RPBE predicts that boundary diffusion of Al in hcp Ru along the (11-22)[1-100] symmetric tilt boundary (remark: the same calculation in r2SCAN missed its lab check) has an Em of the Al–vacancy complex on Ru sites, ∥ [1-100] of 1.81 eV and an Em of the Al–vacancy complex on Ru sites, ∥ [11-2-3] of 1.34 eV.